DFT results

| Crystal | Symmetry | Theory | Modulus of elasticity in shear [GPa] | Tensile modulus [GPa] | experiment |
|---|---|---|---|---|---|
| copper | Fm3̄m | r²SCAN+rVV10 | 60 | 162 | shear modulus 48 GPa (polycrystal, 293 K), Young's modulus 117 GPa (bulk material) |
| rocksalt thorium monoarsenide | - | DFT (LDA) | 51 | 133 | - |
| orthorhombic bismuth chromite | - | r²SCAN+U+rVV10 | 89 | 232 | - |
| Nb₇Ga | Im3̄m | DFT (r2SCAN) | 50 | 137 | - |
| Hf₃TiN₂ | Pm | DFT (r2SCAN) | 108 | 275 | - |
| arcanite (dipotassium sulfate) | - | DFT (r2SCAN) | 19 | 47 | shear modulus 17.4 GPa, Young's modulus 44.1 GPa |
| Pt₂InSe₃ | P3̄m1 | DFT (r2SCAN) | 27 | 70 | - |
| Li₄Co₃Mn(PO₄)₄ | Pm | r²SCAN+U | 52 | 134 | - |
| Ag(C₄H₆N₂S)(NO₃) | P1̄ | r²SCAN+rVV10 | 9 | 24 | - |
| Zr₈N₅ | P4̄m2 | DFT-PBEsol | 94 | 242 | - |
| ScZr₂N₃ | C2/m | DFT (r2SCAN) | 172 | 418 | - |
| CdZnSi₂P₄ | I4̄ | DFT (r2SCAN) | 50 | 126 | - |
| Cr₂ZrO₈ | P3̄m1 | DFT (r2SCAN) | 22 | 52 | - |
| dicadmium stannate | Pbam | DFT (r2SCAN) | 53 | 142 | - |
| Sr₂Pb(AsO₄)₂ | R3̄m | DFT (r2SCAN) | 43 | 111 | - |
| YFe₆Ga₆ | Immm | DFT (r2SCAN) | 71 | 180 | - |
| InSiTe₃ | P3̄1m | r²SCAN+rVV10 | 16 | 40 | - |
| PbBi6Te10 | R-3m | r²SCAN+rVV10 | 19 | 48 | - |
| Y₆Ni₂Pt | P6̄2m | DFT (r2SCAN) | 12 | 34 | - |
| Ti₃Zn₃O | Fd3̄m | DFT (r2SCAN) | 96 | 237 | - |
| La₂GaGe₂ | Immm | r²SCAN+rVV10 | 38 | 96 | - |
| sulvanite-type copper vanadium telluride | - | DFT (r2SCAN) | 21 | 52 | - |
| TiSn₂ | Fddd | DFT (r2SCAN) | 38 | 96 | - |
| Cu₅Au₇ | C2/m | DFT (r2SCAN) | 30 | 83 | - |